DFT results

We ran r2SCAN+rVV10 shifted to the HSE06 gap on C₄H₄N₂NiO₁₀V₄ [Cmcm, orthorhombic] and found that its na(589 nm) is 2.30, its RI at 589 nm (along b) is 2.32 and its refractive index n in the crystallographic c direction at λ = 589 nm is 2.92.
We ran r²SCAN on Zn₅Cu₆Mg [Cmmm, orthorhombic] and found that its nearest-neighbour Cu–Zn distance is 2.48 Å and its nearest-neighbour Mg–Cu distance is 2.59 Å.
When RbAuO [I4/mmm] is calculated with r²SCAN, the modulus of elasticity in shear is 13.0 GPa, the E-modulus is 34.1 GPa, the Poisson's ratio ν is 0.32, the density is 6.86 g cm⁻³, the inverse volume compressibility is 30.7 GPa and the universal anisotropy index A^U is 1.2.
We ran r²SCAN on CuNi₂Si₄ [R3̄m, rhombohedral] and found that its nearest-neighbour Ni–Si distance is 2.27 Å and its nearest-neighbour Ni–Cu distance is 2.36 Å.
When Sc3TaO7 [C2221] is calculated with HSE, the theoretical min. direct gap is 5.21 eV, the theoretical electronic band gap Eg with SOC included is 5.07 eV and the theoretical direct gap Eg,dir with spin-orbit coupling included is 5.19 eV.
We ran r2SCAN+rVV10 on BiSr₂Sb₂ [Immm, orthorhombic] and found that its volume is 33 A^3/atom.
We ran r²SCAN on pentalithium aluminate [Pmmn, orthorhombic] and found that its B/G ratio is 1.56, its speed of sound (longitudinal) is 8.46 km/s, its transverse elastic wave velocity vt is 4.98 km/s, its average speed of sound is 5.52 km/s, its ΘD is 784 K and its glass limit of κ_lat is 2.3 W/mK.
We ran r2SCAN+rVV10 on C30H28CuN8O6S2 [P-1] and found that its number of 3d electrons per copper atom in filled states is 9.2, its Cu 3d-band center vs. VBM (occupied states) is -2.18 eV, its number of 2p electrons per carbon atom in filled states is 2.7, its C 2p-band center vs. VBM (occupied states) is -5.21 eV, its number of 2p electrons per oxygen atom in filled states is 4.5 and its O 2p-band center vs. VBM (occupied states) is -3.96 eV.